First-principles data

According to DFT (r2SCAN), a Zn atom (bonded to 4 O; to 5 O without the defect; 2.55 Å from the defect) at an O vacancy holding two H (charge +2; as one H on metal and a hydroxyl; the missing O was bonded to 3 In and 1 Zn; nearest metals In at 2.1 Å, In at 2.1 Å, In at 2.6 Å, Zn at 2.7 Å and Ga at 3.2 Å) in amorphous InGaZnO4 (cooled at 3 K/ps) (remark: such values missed their lab check; a learned potential made the glass) has a zinc-67 quadrupolar coupling C_Q of 25.9 MHz and a quadrupole asymmetry parameter η of 0.76.